Formula  Space group  Case  Theory  Remark  Result
FePt3Ga(100) surface  C2/c  film 4.4 angstroms in thickness  PBEsol+DMFT  -  largest paramagnetic-state d-shell local moment at long times 3.019 μ_B; maximum short-time (τ = 0) d-shell moment 3.135 μ_B
ordered CuMg0.5Zn0.5P2O7  C2  -  B1WC  doubtful: it includes the strain energy of another functional's geometry  mixing enthalpy with respect to C2/c CuZnP2O7 and C2/c CuMgP2O7 -0.651 meV/atom
Li2TlCl3  P-4m2  -  r2SCAN  -  elastic stiffness c33 38.38 GPa; elastic stiffness c44 12.58 GPa; Poisson's ratio (Hill) 0.328; aggregate compressional wave velocity VP 3.245 km s⁻¹; S-wave velocity of the polycrystalline material 1.643 km s⁻¹; elastic Debye temperature θD 192.4 K
MnPtCu2(100) surface  I4/mmm  film 5.5 angstroms in thickness  PET-OMat-S (machine-learned potential)  -  surface energy γ 1.72 J/m^2